Calculated properties

Within DFT (r2SCAN), CoRhAs [P4/nmm] is found to have a modulus of elasticity in shear of 72.6 GPa, a Young's modulus of 194 GPa, a Poisson's coefficient ν of 0.34, a mass density of 10 g/cm³, a K of 198 GPa and an A^U of 0.23.

Within DFT (r2SCAN), InNb2O6 [C2/m] is found to have a modulus of elasticity in shear of 51.2 GPa, a Young's modulus of 128 GPa, a Poisson's coefficient ν of 0.25, a mass density of 5.41 g/cm³, a K of 77.6 GPa and an A^U of 1.0.